First-principles data

Compound; Symmetry; Case; Method; Result
α-Al2O3; R-3c; Bi on Al's site, charge +1, spin 1/2, about C3 symmetry, nucleus: Al with 6 O at 1.84 to 2.01 Å, 2.93 Å from the atom with the most spin; DD-PBE0 on HSE06 geometries; "²⁷Al CQ 4.05 MHz; Voronoi spin population of the atom -0.001 electrons"
wurtzite AlN; P63mc; C on N's site next to Si on Al's site, charge +1, spin 1/2, about Cs symmetry, nucleus: Al with 3 N at 1.87 to 1.91 Å and 1 C at 1.99 Å, 1.99 Å from the atom with the most spin, mean of 2 alike; HSE06; "²⁷Al CQ 3.81 MHz; quadrupolar asymmetry parameter ηQ 0.37; Voronoi spin population of the atom 0.012 electrons; local s-channel spin population (PAW-sphere projection) -0.002 electrons; l = 1 component of the spin population in the atom's PAW sphere 0.003 electrons; atomic d spin population ρd (PAW sphere) 0.005 electrons"